First-principles data

DFT-r2SCAN predicts that Co5Nb4Sb5 [I-4] has an elastic constant (C11) of 266 GPa, an elastic constant (C12) of 95.4 GPa, an elastic constant (C13) of 90.9 GPa, an elastic constant (C33) of 285 GPa, an elastic constant (C44) of 78.8 GPa and an elastic constant (C66) of 79.7 GPa.
r2SCAN+rVV10 gives Rb6Sn5I6F10 [C2/m] a gap slope with pressure of -66.5 meV/GPa, a theoretical gap slope with log volume of 1.19 eV, a theoretical least direct gap slope with log volume of 1.19 eV and a hydrostatic bulk modulus of 18.0 GPa.
DFT-r2SCAN predicts that Ir2Sn3Zr3 [P-62m] (remark: metallic, and in good metals electrons carry most of the heat) has a bulk over shear modulus of 2.55, a longitudinal sound speed of 4.49 km/s, a transverse sound speed of 2.28 km/s, a mean sound speed of 2.56 km/s, a Debye temperature of 279 K and a minimum lattice thermal conductivity of 0.68 W/(m K).
DFT-r2SCAN predicts that Al4Y [Imma] has a width of hyperbolic range of 0.00 eV and a mean interband ε2 from 800 to 2500 nm of 54.